Computed values

* Fe2RhIr9 in P4/mmm: DFT-r2SCAN D(E_F) with spin-orbit interaction 0.88 per eV per atom, binding energy per atom relative to free atoms (SOC included) 6.06 eV atom⁻¹